Calculated properties

| formula | case | functional | remark | BDE at 0 K [eV] |
|---|---|---|---|---|
| loss of OH from Cd(OH)2 to give Cd(OH) in the gas phase | - | r2SCAN-D4//ωB97X-D3(BJ) | not checked against measurements | 3.37 |
| gas-phase dissociation InMe(iBu) → In(iBu) + CH3 | - | ωB97M-V//ωB97X-D3(BJ) | not checked against measurements | 1.18 |
| CFCl2I → CFClI + Cl (gas phase) | - | CCSD(T)//ωB97X-D3(BJ) | not checked against measurements | 3.13 |
| VI2 → VI + I (gas phase) | - | PBE0-D3(BJ)//ωB97X-D3(BJ) | not checked against measurements | 3.28 |
| InF2 → InF + F (gas phase) | - | B2GP-PLYP-D3(BJ)//ωB97X-D3(BJ) | not checked against measurements | 2.46 |
| gas-phase dissociation ZrCpF3 → ZrCpF2 + F | - | PBE0-D3(BJ)//ωB97X-D3(BJ) | not checked against measurements | 6.29 |
| gas-phase dissociation BCl2(SMe) → BCl(SMe) + Cl | - | PBE0-D3(BJ)//ωB97X-D3(BJ) | not checked against measurements | 4.98 |
| the gas-phase dissociation Si(vinyl)Cl3 → SiCl3 + C2H3 | - | PBE0-D3(BJ)//ωB97X-D3(BJ) | not checked against measurements | 4.13 |
| gas-phase dissociation InMe3(CO) → InMe3 + CO | - | CCSD(T)//ωB97X-D3(BJ) | not checked against measurements | 0.18 |
| gas-phase dissociation CuH(dmap) → Cu(dmap) + H | dmap: 1-dimethylamino-2-propoxo | B2GP-PLYP-D3(BJ)//ωB97X-D3(BJ) | not checked against measurements; the double hybrid and the other functionals disagree | 1.65 |
| gas-phase dissociation GaMe2(iBu) → GaMe2 + iBu | - | PBE0-D3(BJ)//ωB97X-D3(BJ) | not checked against measurements | 2.97 |
| gas-phase dissociation Al(iPr) → Al + iPr | - | CCSD(T)//ωB97X-D3(BJ) | not checked against measurements | 2.59 |
| C2H5I → C2H5 + I (gas phase) | parent molecule: iodoethane | r2SCAN-D4//ωB97X-D3(BJ) | not checked against measurements | 2.18 |
| gas-phase dissociation Si(tBu)Cl2 → Si(tBu)Cl + Cl | - | B2GP-PLYP-D3(BJ)//ωB97X-D3(BJ) | not checked against measurements | 3.46 |
| the gas-phase dissociation MoCpH2 → MoCpH + H | - | r2SCAN-D4//ωB97X-D3(BJ) | not checked against measurements; a ground state's spin is unsure | 2.83 |
| gas-phase dissociation InMe(OAc) → InMe + OAc | - | CCSD(T)//ωB97X-D3(BJ) | not checked against measurements | 2.93 |
| gas-phase dissociation HfCp2Me → HfCp2 + CH3 | - | ωB97M-V//ωB97X-D3(BJ) | not checked against measurements; a ground state's spin is unsure | 3.30 |
| gas-phase dissociation SiMe2(NMe2) → SiMe(NMe2) + CH3 | - | CCSD(T)//ωB97X-D3(BJ) | not checked against measurements | 1.98 |
| the gas-phase dissociation SnF(OH) → SnF + OH | - | ωB97M-V//ωB97X-D3(BJ) | not checked against measurements | 4.10 |
| gas-phase dissociation NbMe4 → NbMe3 + CH3 | - | ωB97M-V//ωB97X-D3(BJ) | not checked against measurements | 2.92 |
| the gas-phase dissociation BH2(OEt) → BH2 + OEt | - | ωB97M-V//ωB97X-D3(BJ) | not checked against measurements; a structure keeps a stray imaginary mode | 5.99 |
| gas-phase dissociation MoO2Cl(OEt) → MoOCl(OEt) + O | - | PBE0-D3(BJ)//ωB97X-D3(BJ) | not checked against measurements | 6.12 |
| the gas-phase dissociation TiCp(OH)2 → Ti(OH)2 + Cp | - | PBE0-D3(BJ)//ωB97X-D3(BJ) | not checked against measurements | 3.97 |
| SiHBrI → SiHI + Br (gas phase) | - | r2SCAN-D4//ωB97X-D3(BJ) | not checked against measurements | 2.97 |
| the gas-phase dissociation AlMe2(nPr) → AlMe2 + nPr | - | r2SCAN-D4//ωB97X-D3(BJ) | not checked against measurements | 3.01 |
| gas-phase dissociation HfCl3(OMe) → HfCl3 + OCH3 | - | CCSD(T)//ωB97X-D3(BJ) | not checked against measurements | 5.45 |
| the gas-phase dissociation GaMe(OMe) → Ga(OMe) + CH3 | - | CCSD(T)//ωB97X-D3(BJ) | not checked against measurements | 0.86 |
| gas-phase dissociation GaMeBr2 → GaBr2 + CH3 | - | PBE0-D3(BJ)//ωB97X-D3(BJ) | not checked against measurements | 3.01 |
| gas-phase dissociation MoCp(CO)(NO) → MoCp(NO) + CO | - | PBE0-D3(BJ)//ωB97X-D3(BJ) | not checked against measurements; the double hybrid and the other functionals disagree; a ground state's spin is unsure | 2.17 |
| the gas-phase dissociation RuCpH → RuCp + H | - | PBE0-D3(BJ)//ωB97X-D3(BJ) | not checked against measurements | 3.08 |
| CoO(OH)2 → Co(OH)2 + O (gas phase) | - | ωB97M-V//ωB97X-D3(BJ) | not checked against measurements; unsure, as CCSD(T) disagrees | 1.92 |
| gas-phase dissociation dmp → (CH3)2NCH2CH2 + CH2 | parent molecule: 3-dimethylaminopropyl radical | CCSD(T)//ωB97X-D3(BJ) | not checked against measurements | 4.17 |